DFT results

Compound, Symmetry, System, Functional, Remark, Electron affinity [eV], experiment
zinc-blende indium monophosphide, -, "(110) facet, 12.6 Å film", GGA-PBE, -, 4.19, "electron affinity 4.38 eV (single crystal, (110) face, photoelectric threshold minus gap)"
scandium sesquitelluride (Sc2Te3), "R-3m, no. 166", "nanosheet, 1 layer", LDA, -, 5.04, -
In2GaPAs2, "I-4m2, no. 119", "(100) facet, 4.2 Å film", revPBE+D3, -, 3.69, -
InN, F-43m, "(110) surface, 5.4 Å film", revTPSS, -, 4.49, InN (P63mc): electron affinity 5.8 eV (approximate value)
InGaSSe, R3m, "sheet, 4 layers", PBE+D3(BJ), doubtful, 5.70, -
ordered Ga0.5Al0.5N, "R3m, no. 160", "(11-20) facet, 9.4 Å film", HSE06@PBE, -, 3.24, -
ordered WSe1.5Te0.5, "C2/m, no. 12", "nanosheet, 2 layers", PBE+D3(BJ), -, 3.42, -
chalcopyrite CuInSe2, I-42d, "(110) surface, 10.2 Å film", revPBE+D3, -, 4.25, CuInSe2 (I-42d): electron affinity 4.58 eV